{"compound": "tin monophosphide (SnP)", "space_group": "I4mm", "system": "(110) slab, 5.4 Å thick", "method": "DFT (LDA)", "work function Φ [eV]": 4.87}
{"compound": "nickel diphosphide (NiP2)", "system": "slab model of the (001) surface, ≈14-Å-thick layer", "method": "DFT-PBE", "work function Φ [eV]": 4.91}
{"compound": "Sb4S3SeTe2", "system": "neutral Te vacancy (6-fold site) in a sheet, 20-atom cell", "method": "r2SCAN+D3(BJ)", "remark": "doubtful", "work function Φ [eV]": 4.59}
{"compound": "Cu3Al", "space_group": "Pmmn", "system": "(100) slab, 8.3 Å thick", "method": "DFT (r2SCAN)", "work function Φ [eV]": 4.87}
{"compound": "RhCo", "system": "(100) film, about 8 Å thick ({0001} on the underlying hexagonal axes), with Ru for the outermost Co", "method": "AM05", "work function Φ [eV]": 5.15}
{"compound": "NbWS4", "space_group": "Pmma", "system": "ultrathin sheet, 2-layer", "method": "DFT-PBE", "work function Φ [eV]": 5.93}
{"compound": "Si2CGe", "space_group": "R3m", "system": "(11-20) surface, 8.4 Å film", "method": "DFT-PBE", "work function Φ [eV]": 4.37}
{"compound": "HfZr3", "space_group": "P-6m2", "system": "(11-20) surface, 7.9 Å film", "method": "DFT-PBEsol", "work function Φ [eV]": 3.19}
{"compound": "Re3Ir", "space_group": "I4/mmm", "system": "(100) surface, 3.9 Å film", "method": "r2SCAN+rVV10", "work function Φ [eV]": 4.83}
{"compound": "AuIn4", "space_group": "Ccce", "system": "(110) slab, 5.7 Å thick", "method": "DFT-PBE", "work function Φ [eV]": 4.03}
{"compound": "ZrTiSi2", "space_group": "Pmn21", "system": "(100) slab, 7.5 Å thick", "method": "DFT-PBEsol", "work function Φ [eV]": 3.79}
{"compound": "SbRhS4", "system": "bismuth at the sulfur position (Bi_S) (next to 3 Rh) in a sheet, with 6.25% bismuth", "method": "r2SCAN+D3(BJ)-ATM", "remark": "doubtful", "work function Φ [eV]": 5.66}